First-principles data

scandium oxide chloride in Pmmn, F-for-O substitution (F_O) by r²SCAN+rVV10 with HSE06 band edges (remark: further charges may be stable) → unpaired electrons (charge +1) 0.00, unpaired electrons (charge 0) 1, unpaired electrons (charge -1) 0.00
Cs4Mg3H10 in Cmce, K on Cs's site, site 8f at 0 0.05 0.36 by HSE → transition level above valence band (+2/0) 1.28 eV, transition level below conduction band (+2/0) 2.99 eV
Ba2NiF6 (barium nickel fluoride) in I4/mmm, (103) facet, terminated by a half-occupied layer of F over F and F by r²SCAN+U → moment within spheres of topmost atoms (Ni) 1.71 μB
Sr3AlO4F in I4/mcm, (100) surface, ending in Sr over 2 O, from the bulk band edges by r²SCAN (remark: The ionisation energy lies outside the usual range, so it may be wrong; The electron affinity lies outside the usual range, so it may be wrong) → electron affinity -3.71 eV